Simulation summary

Within r2SCAN ΔSCF on r2SCAN+rVV10 geometries, a surface Mo atom (bonded to H and 10 Mo; level with the adsorbate-free surface's top heavy atom; one of 3 alike) beside the adsorbed product of the step aniline → NHPh* + H* (aniline dissociates at a bond to H) on Mo(110) (clean surface) (adsorption density 0.89 nm⁻²) (remark: its lab check passed, but had no case like this; the product may have lower forms) is found to have a Mo 3d5/2 core-level binding energy (CLBE, Fermi-level reference, aligned to one measured peak) of 227.73 eV, a binding energy offset of the molybdenum 3d5/2 photoemission peak from the substrate's own peak of -0.17 eV, a Mo 3d5/2 initial-state shift vs. the substrate line of -0.08 eV and a relaxation contribution to the Mo 3d5/2 chemical shift with respect to the substrate peak of -0.09 eV.
the gas-phase dissociation CuCp(SMe2)⁻ (in loosely held pieces) → CuCp⁻ + Me2S was studied in ωB97M-V//ωB97X-D3(BJ) (remark: not checked against measurements; a structure keeps a stray imaginary mode), where its fragmentation energy at 0 K equals 0.90 eV.
the gas-phase reaction SeCl(NiPr2) → SeCl + NiPr2 was studied in a collision-limit estimate on ωB97M(2)//PBE0-D3(BJ) (remark: not checked against measurements), where its upper limit of log10 k∞ (k∞ in s⁻¹) at 200 °C equals -7.2, its upper limit of log10 k∞ (k∞ in s⁻¹) at 300 °C equals -2.7 and its upper limit of log10 k∞ (k∞ in s⁻¹) at 400 °C equals 0.5.
Within r2SCAN+rVV10, the reaction Si-CH3 + H2 → Si-H + CH4 of one molecule with one Si-CH3 bond in organosilicate glass (SiCOH) with CH3/Si = 1/3 (Si$_{30}$C$_{10}$O$_{55}$H$_{30}$ model) (one bond chosen for a low TS, 1.84 Å long, coordination 3 O + 1 C at the attacked Si and 3 H + 1 Si at the leaving C, angles to the bond at that C 109°, 110°, 115°) (remark: the glass is a bond-switching model) is found to have a change in zero-point energy on forming the prereaction complex from the gas-phase molecule and the empty glass of 0.04 eV and a vibrational zero-point term in the reaction energy (starting from the free molecule and the gas-free glass, ending with the by-product as free gas) of 0.18 eV.
Within ωB97X-D3(BJ), gaseous AlMe(OH)⁻ (singlet, anion of: hydroxo(methyl)aluminium) is found to have an Al partial atomic charge (Hirshfeld) of -0.22 e, a Hirshfeld charge on the CH₃ ligand of -0.39 e and a q$_{Hirshfeld}$(OH) of -0.39 e.
Within transition-state theory on optB88-vdW//r2SCAN+rVV10, the reaction MoF6 → MoF5* + F* (with further changes of bonds) on bare C54-TiSi2(001) (1.57 nm² cell, gas at 10 Pa) (remark: r2SCAN+rVV10 missed its lab check on sticking probabilities; a lower, reacted state exists; an upper limit; no saddle was found; the slab has a lower form) is found to have a decadic logarithm of the reaction probability per incident molecule at 250 °C of 0.0.
the intermediate in the aqueous oxidation of the Si-Si bond of Si(OH)-Si under the dimer of a nine-atom cage cut from Si(100) and capped with H (a cluster model of silicon) by H2O2 (3 further explicit waters, etchant at 1 mol/L, multistep oxidation; at this point: adduct) was studied in B3LYP-D4/C-PCM, where its distance between the central Si and the leaving Si equals 2.384 angstrom.
The etch step (*Si)GeHF2 + HCl(g) → *SiH + GeHClF2(g) (HCl breaking the last Ge-Si back bond) on H/Si(111) at a coverage of one H on every top-layer Si atom (in-plane cell area of 1.15 nm²) was studied in transition-state theory on rev-vdW-DF2//r2SCAN+rVV10 (remark: r2SCAN+rVV10 missed its lab check on barriers), where its log₁₀ of the barrier-crossing rate (s⁻¹ per free site) from the gas phase at 25 °C and 1 Torr equals -20.0, its log₁₀ of the barrier-crossing rate (s⁻¹ per free site) from the gas phase at 250 °C and 1 Torr equals -10.3, its log₁₀ of the barrier-crossing rate (s⁻¹ per free site) from the gas phase at 600 °C and 1 Torr equals -5.1, its base-10 logarithm of the first-order rate constant in s⁻¹ for reaction of the adsorbed reactant at 25 °C equals -14.5 and its base-10 logarithm of the first-order rate constant in s⁻¹ for reaction of the adsorbed reactant at 250 °C equals -3.3.